We ran r2SCAN on Ag2TaNbO6 (R3, rhombohedral) (ε_biax = +0.8% in the (11-20) plane) and found that its strain-induced change in total energy is 1.123 meV atom⁻¹ and its mean in-plane stress (negative in compression) is 1.819 GPa.
We ran PET-OMat-S (machine-learned potential) on ordered Ge0.5Si5.5C (R3m, rhombohedral) (ε_biax = -2.4% in the (0001) plane) and found that its strain-induced change in total energy is 11.74 meV atom⁻¹ and its mean in-plane stress (negative in compression) is -4.578 GPa.
We ran r2SCAN+D3(BJ) on B4N3P (R-3m, rhombohedral) (sheared by +3% between the [1-100] and [11-20] axes) and found that its strain-induced change in total energy is 5.942 meV atom⁻¹ and its shear component of the stress tensor is 5.741 GPa.
When ScCdInO4 (Imma, orthorhombic) (-3% uniaxial strain parallel to [100]) is calculated with MACE-MPA-0 (machine-learned potential), the strain-induced change in total energy is 5.684 meV atom⁻¹ and the applied uniaxial stress (σ > 0 for tension) is -4.357 GPa.
When GaAl2F9 (P4/mmm, tetragonal) (-1.5% uniaxial strain parallel to [110]) is calculated with PBEsol, the strain-induced change in total energy is 1.318 meV atom⁻¹ and the applied uniaxial stress (σ > 0 for tension) is -2.063 GPa.
When a sheet of BiInSe3 (uniaxially strained in-plane by +3.6%, normal to a shortest lattice vector) is calculated with SevenNet-0 (machine-learned potential), the strain-induced change in total energy is 3.696 meV atom⁻¹ and the in-plane uniaxial stress (+ tensile, − compressive) is 0.633 N/m.
When W6Mo (R-3) (+4.5% biaxial strain in the (0001) plane, other dimensions held) is calculated with EAM (force field), the strain-induced change in total energy is 125.3 meV atom⁻¹ and the mean in-plane stress (negative in compression) is 25.38 GPa.
We ran PET-OMat-S (machine-learned potential) on WZ InP (+4.5% uniaxial strain parallel to [0001]) and found that its strain-induced change in total energy is 17.30 meV atom⁻¹ and its applied uniaxial stress (σ > 0 for tension) is 4.564 GPa.
When In2MnSnTe4 (I-42m, tetragonal) (ε_biax = -1.6% in the (001) plane) is calculated with MACE-MPA-0 (machine-learned potential), the strain-induced change in total energy is 1.202 meV atom⁻¹ and the mean in-plane stress (negative in compression) is -0.362 GPa.
We ran rigid-ion Morse (force field) on Co2SiO4 (Fd-3m, cubic) (ε_biax = +1% in the (001) plane) and found that its strain-induced change in total energy is 1.684 meV atom⁻¹ and its mean in-plane stress (negative in compression) is 2.724 GPa.
We ran PET-OMAD-S (machine-learned potential) on Ga4Al2N5P (P3m1, trigonal) (ε_biax = -1.2% in the (0001) plane) and found that its strain-induced change in total energy is 3.544 meV atom⁻¹ and its mean in-plane stress (negative in compression) is -3.905 GPa.
When Cr2O3 (R-3c, rhombohedral) (ε_biax = +1% in the (11-20) plane) is calculated with PET-OMat-S (machine-learned potential), the strain-induced change in total energy is 2.152 meV atom⁻¹ and the mean in-plane stress (negative in compression) is 3.341 GPa.
We ran r2SCAN on a sheet of PbO (+2% uniaxial strain along the shortest lattice vector, other dimensions fixed) and found that its strain-induced change in total energy is 1.978 meV atom⁻¹ and its in-plane uniaxial stress (+ tensile, − compressive) is 1.120 N/m.
We ran PBE on ordered NiSi0.75Ge0.25 (Pm, monoclinic) (ε_biax = -2.4% in the (010) plane) (remark: doubtful) and found that its strain-induced change in total energy is 7.065 meV atom⁻¹.
When Li2MgPb (P63/mmc, hexagonal) (ε_biax = +2.4% in the (10-10) plane) is calculated with PBEsol, the strain-induced change in total energy is 4.254 meV atom⁻¹ and the mean in-plane stress (negative in compression) is 1.332 GPa.
We ran revPBE on a sheet of MoSe2 (in-plane εxx = εyy = +1%) and found that its strain-induced change in total energy is 2.275 meV atom⁻¹ and its avg. in-plane σ2D (tension > 0) is 1.245 N/m.
When ordered SnS1.25Se0.75 (Cm, monoclinic) (uniaxial strain ∥ [010]: +3%, transverse dimensions constant) is calculated with PET-OMAD-S+D3(BJ) (machine-learned potential), the strain-induced change in total energy is 6.875 meV atom⁻¹ and the applied uniaxial stress (σ > 0 for tension) is 3.243 GPa.
We ran LDA on ScVSi2 (Pmn21, orthorhombic) (ε_biax = +2% in the (001) plane) and found that its strain-induced change in total energy is 10.72 meV atom⁻¹ and its mean in-plane stress (negative in compression) is 5.638 GPa.
We ran GFN1-xTB (tight binding) on ordered Ge0.25Si0.75 (P-6m2, hexagonal) (+1.5% biaxial (11-20) strain at constant perpendicular cell length) and found that its strain-induced change in total energy is 5.777 meV atom⁻¹ and its mean in-plane stress (negative in compression) is 2.612 GPa.
When ordered W0.5Mo0.5Si2 (C2/m, monoclinic) (+2.25% biaxial (001) strain at constant perpendicular cell length) is calculated with MACE-MPA-0 (machine-learned potential), the strain-induced change in total energy is 27.05 meV atom⁻¹ and the mean in-plane stress (negative in compression) is 13.40 GPa.
When CdTe (+0.5% uniaxial strain parallel to [111]) is calculated with PBEsol, the strain-induced change in total energy is 0.091 meV atom⁻¹ and the applied uniaxial stress (σ > 0 for tension) is 0.258 GPa.
We ran MACE-MPA-0 (machine-learned potential) on Sr2HfTiO6 (Amm2) (+1.5% biaxial strain in the (001) plane) and found that its strain-induced change in total energy is 5.612 meV atom⁻¹ and its mean in-plane stress (negative in compression) is 4.369 GPa.
When W7Mo (C2/m) (+1.6% uniaxial strain along [010], other dimensions held) is calculated with SevenNet-l3i5 (machine-learned potential), the strain-induced change in total energy is 5.356 meV atom⁻¹ and the applied uniaxial stress (σ > 0 for tension) is 6.530 GPa.
We ran MACE-MPA-0 (machine-learned potential) on TiSi2O6 (C2, monoclinic) (+1% uniaxial strain parallel to [010]) and found that its strain-induced change in total energy is 0.302 meV atom⁻¹ and its applied uniaxial stress (σ > 0 for tension) is 0.629 GPa.